Calculated properties

| Compound | Space group | Method | Mass per unit volume [g/cm3] | Energy above the convex hull of competing phases [meV/atom] | Cohesive energy [eV per atom] |
|---|---|---|---|---|---|
| AlSiTe3 | P-31m | r2SCAN+rVV10 | 4.99 | -15 | 3.54 |